DFT results

## CuInSnSe4 in I-4
r2SCAN+rVV10 results
energy of the cheapest swap of two unlike atoms: 0.24 eV

## NiPm2 in C2/m, monoclinic
DFT (r2SCAN) results
remark: another defect is cheaper
energy of the cheapest swap of two unlike atoms: 3.08 eV

## AlTa3 in Cmcm, orthorhombic
DFT (r2SCAN) results
energy of the cheapest swap of two unlike atoms: 1.32 eV

## Cu2Ba2S3 in C2/m, monoclinic
hybrid DFT (HSE06) results
energy of the cheapest swap of two unlike atoms: 2.25 eV